Calculated properties

According to GGA-PBE, CSiO4 (C2221) has a lattice constant a of 6.342 Å, a lattice constant b of 6.337 Å, a lattice constant c of 6.306 Å, a density of 2.728 g/cm³, a mean distance to the nearest neighbour of 1.431 Å and a mean distance from C to its 4 nearest neighbours of 1.391 Å. At the PBE0@PBE level, a two-dimensional crystal of BN (P-6m2) (layer count 4) (remark: doubtful) shows an electron affinity of 0.63 eV. When BN (cubic, F-43m) is measured, the electron affinity is -0.3 eV. At the PET-OMAD-S (machine-learned potential) level, the (11-20) surface of In2CS (R3m) (3.8 Å film) shows a surface energy of 0.73 J/m2. At the GGA-PBE level, a Co atom occupying a Fe lattice site in BaFe2Al9 (P6/mmm) (1/4 substitution) (remark: doubtful) shows a density of states within about 0.4 eV of the Fermi level of 0.447 states/eV per atom. According to PBE+D3(BJ), ordered NbS1.5Se0.5 (P3m1) (remark: doubtful) has a density of states within about 0.4 eV of the Fermi level of 0.687 states/eV per atom. At the GGA-PBE level, a Ni atom occupying a Fe lattice site in ReFeAs (P-62m) (doped with 16.7% nickel) (remark: doubtful) shows a lattice constant a of 5.912 Å, a lattice constant c of 3.939 Å, a mean distance from the doped site to its 12 nearest neighbours of 2.660 Å and a change in volume per atom of 0.434 %. According to GGA-PBE, ordered RuGe0.25Si0.75 (R3) has a calculated widest gap near the Fermi level of 0.209 eV and a calculated gap between filled and empty levels of 0.209 eV. At the GGA-PBE level, NbCd3 (Pm-3m) shows a density of states within about 0.2 eV of the Fermi level of 0.419 states/eV per atom and a mean Fermi velocity of 4.808 10⁵ m/s. According to GGA-PBE, the rhombohedral NaNbO3 (11-20) surface (R3c) (5.5 Å thick layer) has a calculated band gap of 3.33 eV. In the lab, bulk NaNbO3 (Pbcm) shows a band gap of 3.48 eV. At the r²SCAN level, a Zn atom occupying a Ga lattice site (site 1 of 2) in Ga2BiSe4 (P4/nnc) (1/8 substitution) shows a lattice constant a of 7.810 Å, a lattice constant c of 12.69 Å, a mean distance from the doped site to its 4 nearest neighbours of 2.473 Å and a change in volume per atom of -1.241 %. According to r2SCAN+rVV10, a neutral Ti monovacancy in half-Heusler TiCoSb (relative to the pure elements, supercell of 24 atoms) has a formation energy of 3.88 eV. According to GGA-PBE, Li6Hf2O7 (C2/c) has a calculated widest gap near the Fermi level of 4.468 eV and a calculated gap between filled and empty levels of 4.468 eV.